We ran RPBE at r2SCAN's lattice on the (N<sub>P</sub> + S<sub>P</sub>) complex in zinc blende gallium(III) phosphide [F-43m] (charge +1, Cs symmetry, local vibrational mode: the 2nd highest of 3) and found that its vibrational wavenumber in the harmonic approximation using a cell with 64 sites and a single k point is 473 1/cm.
When the (F<sub>O</sub> + Y<sub>Hf</sub>) complex in monoclinic hafnium dioxide [P2<sub>1</sub>/c] (charge -1, spin 1/2, on the O site with 3 Hf at a mean 2.08 Å, about C1 symmetry, nucleus: Hf with 7 O at 2.04 to 2.26 Å, 5.65 Å from the atom with the most spin) is calculated with PBEsol on HSE06 geometries (remark: hardly checked against measurements for such a metal; the orbital term is left out, and may be large; the isotropic part lacks core polarization), the ¹⁷⁷Hf Fermi contact hyperfine interaction is 18.3 MHz and the ¹⁷⁷Hf dipolar HFC A<sub>dip</sub> (A∥ = A<sub>iso</sub> + 2A_dip) is -0.54 MHz.
We ran GGA-PBEsol on HfO<sub>2</sub> (polar orthorhombic, No. 29) doped with Sr and Mo on 3.12% and 3.12% of the cation sites respectively (fully relaxed at zero stress, one Hf<sub>30</sub>SrMoO<sub>64</sub> special quasirandom structure, uniform switching path that exchanges the polar and spacer layers) (remark: not checked against measurements) and found that its ΔE between final and initial polarization states, E<sub>final</sub> − E<sub>initial</sub>, with dopants kept on their original sites is 1.3 meV per formula unit and its P<sub>s</sub> along c (ΔP/2) is 53.2 μC cm⁻².
When SiH<sub>4</sub>* + F* → SiH<sub>3</sub>* + HF* on Mo(321) (10.8 F/nm² precoverage) (simulation cell of 1.11 nm² in the surface plane) is calculated with harmonic transition-state theory on r2SCAN+rVV10//rev-vdW-DF2 (remark: the same calculation in rev-vdW-DF2 missed its lab check on clean surfaces' barriers; the layer rearranges into a higher form than its reference, and a lower one may exist; an adsorbed state may be short-lived; it may split as it lands), the log10 of the site-normalized forward rate constant in s⁻¹ at unit coverages, 200 °C is -3.0, the log10 of the site-normalized forward rate constant in s⁻¹ at unit coverages, 300 °C is 0.0 and the log10 of the site-normalized forward rate constant in s⁻¹ at unit coverages, 400 °C is 2.1.